DFT results

When the (112) surface of Cu4Ga3AlSe8 (P1) (ending in Cu2Ga2Se4 over Cu2GaAlSe4, from the bulk band edges) is calculated with r²SCAN, the electron affinity (EA) is 4.3 eV.
We ran HSE06 on the (001) surface of Sr2MgGe2O7 melilite (2 Sr termination above 2 O, from the bulk band edges) and found that its electron affinity (EA) is -0.9 eV.